DFT results

La6Co2Pd [P-31m, trigonal]; HISS; calculated VBM–CBM gap: 0.00 eV